Computed values

NiSbO2I (P21/m)
functional: r2SCAN+U+rVV10
effective mass of electrons in the layer plane: 14 mₑ
m*_DOS (electrons): 8.1 mₑ
effective density of states in the conduction band at 300 K: 5.8e+20 per cm³
ΔE to next CB (same spin): 0.02 eV
m_h: 1.1 mₑ
in-plane effective mass of holes: 0.72 mₑ

VYS4 (P-1)
functional: r2SCAN+rVV10
effective mass of electrons in the layer plane: 1.6 mₑ
m*_DOS (electrons): 4.3 mₑ
effective density of states in the conduction band at 300 K: 2.2e+20 per cm³
ΔE to next CB: 0.27 eV
m_h: 2.2 mₑ
in-plane effective mass of holes: 2.3 mₑ

Sn6TiF16 (C2/c)
functional: r2SCAN+rVV10
effective mass of electrons in the layer plane: 45 mₑ
m*_DOS (electrons): 29 mₑ
effective density of states in the conduction band at 300 K: 4e+21 per cm³
ΔE to next CB: 0.00 eV
m_h: 3.6 mₑ
in-plane effective mass of holes: 3.8 mₑ

VMnCl6 (P1)
functional: r2SCAN+U+rVV10
effective mass of electrons in the layer plane: 6.7 mₑ
m*_DOS (electrons): 7.2 mₑ
effective density of states in the conduction band at 300 K: 4.8e+20 per cm³
ΔE to next CB (same spin): 0.87 eV
exchange splitting between the conduction band minima of the two spin channels: 2.07 eV
m_h: 6.6 mₑ